At the r2SCAN+rVV10 with HSE06 band edges level, cubic Xe(111)/monoclinic HfZrO4(001) [ferroelectric hafnia (100)] shows a valence offset (film less substrate) of 0.294 eV and a conduction offset (film less substrate) of 1.54 eV. At the r2SCAN+rVV10 with HSE06 band edges level, cubic BaZrO3(100)/hexagonal CdS(10-10) shows a valence offset (film less substrate) of -0.919 eV and a conduction offset (film less substrate) of 1.57 eV.